First-principles data

Calculations on the β-NaGaO₂ (010) surface (3.6 Å thin film) with HSE03 (remark: doubtful: it includes the strain energy of another functional's geometry) yield a surface formation energy of 1.13 J m⁻².

With r²SCAN, we obtain for the neutral boron interstitial (Bᵢ) in rhombohedral Mo7 Nb1 (R-3m, no. 166) (32-atom supercell, Nb-rich conditions) an energy of formation of 1.61 eV.

With HSE06, we obtain for lead substituting for silver (Pb(Ag)) (next to 3 Ag and 5 Te) in triclinic Ag2 Se1 Te2 (P-1, no. 2) (1 out of 12) (remark: doubtful: it includes the strain energy of another functional's geometry) an energy of substitution of -0.09 eV.

Calculations on the (100) surface of CsMgBi (P4/nmm) (12.5 Å film) with TM yield a calculated E_g^dir of 0.583 eV.

With GGA-PBEsol, we obtain for orthorhombic Ge2 Pd2 Pt1 (Cmc2₁, no. 36) a density of states N(E) averaged over approximately E_F ± 0.2 eV of 0.354 states/eV per atom, a G_VRH of 37.06 GPa, an E_Hill of 103.3 GPa, a VRH Poisson's ratio of 0.394, a v_L (polycrystal) of 4.233 km/s and an aggregate shear-wave velocity V_S of 1.770 km/s.

Calculations on a 2D sheet of rhombohedral S1 Sb2 Se2 (R-3m, no. 166) (1L nanosheet) with r2SCAN+D3(BJ) yield an energy of cleavage of 0.33 J m⁻².

With GGA-PBEsol, we obtain for neutral antisite titanium on the tellurium sublattice (Ti(Te)) in tetragonal Pd9 Te2 Ti1 (P4/mmm, no. 123) (vs. pure elements, 24 atoms/cell) an energy of formation of -1.63 eV.

With HSE12s+SOC, we obtain for the monoclinic Au3 Ga1 Sn1 (010) surface (P2₁/m, no. 11) (4.2 Å thin film) (remark: doubtful: it includes the strain energy of another functional's geometry) a surface formation energy of 0.63 J m⁻².

With GGA-PBEsol, we obtain for a neutral platinum self-interstitial (Ptᵢ) in rhombohedral Au2 Ba6 Ir1 Pt1 (R3, no. 146) (30 atoms/cell) a density of states N(E) averaged over approximately E_F ± 0.4 eV of 0.579 states/eV per atom.

With GGA-PBEsol, we obtain for monoclinic Cu3 Fe2 Ni3 Pt2 (Pm, no. 6) a density of states N(E) averaged over approximately E_F ± 0.4 eV of 1.073 states/eV per atom, a spin polarization near E_F of -32.53 %, a largest local spin magnetic moment μ_spin of 2.721 μB and a mixing energy relative to FePtNi₃ and FePtCu₃ in the R3m structure of 14.57 meV/atom.

With r²SCAN, we obtain for carbon substituting for nitrogen (C(N)) in rhombohedral Br1 H1 N2 Sr4 (R-3m, no. 166) (1 out of 8) a cell length a of 3.902 angstrom, a cell parameter along the c axis of 40.83 angstrom, an avg. dopant–NN distance (6 neighbors) of 2.675 angstrom and a ΔV/V (per-atom volumes) of 1.306 %.

Calculations on the rhombohedral Al2 La2 Se1 (11-20) surface (R-3m, no. 166) (8.7 Å thin film) with r2SCAN+D4 yield a WF of 3.42 eV.

Calculations on Ga substituting for In (4-fold site) in MgMnIn4S8 (R3m) (1 in 8) with PBEsol+DMFT (remark: not the ground state) yield a maximum dynamically screened moment of a d shell in the paramagnetic state of 4.495 μB and a largest unscreened (instantaneous) d-shell local moment of 4.539 μB.

With PET-OMat-S (machine-learned potential), we obtain for a neutral V-on-Se antisite in a sheet of VSe2 (36-atom cell, V-rich) an energy of formation of 1.73 eV.

With v2-sregTM, we obtain for silver substituting for titanium (Ag(Ti)) (site 5 of 5) in monoclinic Si8 Ti5 Zr3 (Pm, no. 6) (20% Ag-doped) a density of states N(E) averaged over approximately E_F ± 0.4 eV of 0.513 states/eV per atom.

Calculations on the (100) surface of SrTiN2 (P4/nmm) (17.3 Å film) with HSE06 yield a ⟨d_NN⟩ of 2.052 angstrom, a distance between the top and bottom atomic planes of the slab of 15.55 angstrom and a shortest interatomic distance d_min of 1.764 angstrom.

With HISS, we obtain for triclinic N8 Nb1 O4 Si7 (P1, no. 1) (near configuration) a calculated highest occupied to lowest unoccupied eigenvalue gap of 2.555 eV.

With PBEsol+DMFT, we obtain for a neutral nitrogen vacancy (Vac(N)) (site 4 of 4) in trigonal C2 Hf5 N4 V1 (P3m1, no. 156) (48 atoms/cell) a maximum dynamically screened moment of a d shell in the paramagnetic state of 0.594 μB and a largest unscreened (instantaneous) d-shell local moment of 1.894 μB.

With r²SCAN, we obtain for the (100) surface of Pd6Cu2Ge (C2/m) (8.0 Å film) a WF of 4.57 eV.

Calculations on sulfur substituting for oxygen (S(O)) (site 1 of 3) in monoclinic Mn1 O3 Sc1 (P2₁/c, no. 14) (1 out of 24) with rev-vdW-DF2+U (remark: not the ground state) yield a total spin magnetic moment of the cell of 32 μB and a largest local spin magnetic moment μ_spin of 3.861 μB.

With SOGGA11, we obtain for Ag substituting for Au (site 4 of 4) in Au9CuIn2 (P4/mmm) (1 in 18) (remark: doubtful: it includes the strain energy of another functional's geometry) an energy of substitution of 0.02 eV.

With HSEsol, we obtain for the rhombohedral Co1 Ge2 Pd1 Si2 (11-20) surface (R3m, no. 160) (4.0 Å thin film) a calculated VBM–CBM gap of 0.00 eV.

With HSE06, we obtain for monoclinic Mg2 S3 Te1 Zn2 (Cm, no. 8) a m_e* of 0.21 m₀.

With N12, we obtain for a (100)-oriented film of Ni4 Pd1 (roughly 7 Å in thickness, corresponding to a {211} face of the cubic parent) a WF of 4.52 eV.